Computed values

compound	symmetry	functional	remark	ΔH_mix relative to MgSc (Pm-3m) and MgAg (Pm-3m) [meV per atom]
Mg4Sc3Ag	#229	LDA (VWN)	doubtful: it includes the strain energy of another functional's geometry	58.15